First-principles data

Si-I, Au–C defect pair (Au_Si–C_Si), charge 0, spin 1/2, about Cs symmetry, nucleus: Si with 3 Si at 2.35 Å and 1 Au at 2.52 Å, with the most spin / PBEsol on HSE06 geometries (remark: the isotropic part lacks core polarization) / ²⁹Si Fermi contact term -132 MHz / anisotropic part b of the silicon-29 hyperfine interaction (where A∥ = a + 2b) -25.3 MHz